compound & space group & system & functional & result \\
\hline
Mg$_2$ScTaO$_6$ & No. 146 & +0.75% (0001) biaxial strain & PBEsol & softest optical mode frequency at q = 0 (negative if unstable) 189.2 cm⁻¹; mean high-frequency relative permittivity 4.367; long-wavelength refractive index n$_∞$ averaged over polarisation directions 2.090; birefringence (n$_e$ − n$_o$) -0.039 \\
Mo2Rh & Fd-3m & - & HSE06 & calculated electronic band gap 0.00 eV \\